DFT results

[r2SCAN+rVV10] non-crystalline Ge44Te21Se35 (at.%) (remark: a learned potential made the glass): density ρ = 4.98 g/cm³
[r2SCAN+rVV10] non-crystalline Si0.76Al0.18La0.06O0.979N0.6 (remark: a learned potential made the glass): density ρ = 3.011 g/cm³, modulus of elasticity = 133.673 GPa, mean cation coordination number = 4.197, average bond distance = 1.794 Å, per-atom formation energy = -2.238 eV/atom
[r2SCAN+rVV10] amorphous As24Se76 (remark: a learned potential made the glass): density ρ = 4.33 g/cm³
[r2SCAN+rVV10] non-crystalline S50Sb40Te10 (remark: a learned potential made the glass): density ρ = 4.43 g/cm³
[r2SCAN+rVV10] amorphous Ta53Nb47 oxide (remark: a learned potential made the glass): density ρ = 5.555 g/cm³, modulus of elasticity = 68.892 GPa, mean cation coordination number = 5.542, average bond distance = 1.952 Å, per-atom formation energy = -2.920 eV/atom
[r2SCAN+rVV10] non-crystalline (ZrO2)0.913(Y2O3)0.087 (remark: a learned potential made the glass): density ρ = 5.50 g/cm³
[r2SCAN+rVV10] non-crystalline (HfO2)0.765(La2O3)0.235 (remark: a learned potential made the glass): density ρ = 8.08 g/cm³
[r2SCAN+rVV10] amorphous Si26As21Se53 (remark: a learned potential made the glass): density ρ = 3.563 g/cm³, modulus of elasticity = 15.277 GPa, average coordination number = 2.723, average bond distance = 2.342 Å, per-atom formation energy = -0.255 eV/atom
[r2SCAN+rVV10] SiO2-Al2O3-B2O3-P2O5 glass (molar ratio 76.5:12.3:7.4:3.7) (remark: a learned potential made the glass): density ρ = 2.29 g/cm³
[DFT (r2SCAN)] non-crystalline Mo31W19Si10B40 (at.%) (remark: a learned potential made the glass): density ρ = 10.1 g/cm³
[r2SCAN+rVV10] amorphous Ge14Te34Se30S22 (remark: a learned potential made the glass): density ρ = 4.446 g/cm³, modulus of elasticity = 17.495 GPa, average coordination number = 2.353, average bond distance = 2.463 Å, per-atom formation energy = -0.043 eV/atom
[DFT (r2SCAN)] a-Fe66Zr16B18 (at.%) (remark: a learned potential made the glass): density ρ = 7.16 g/cm³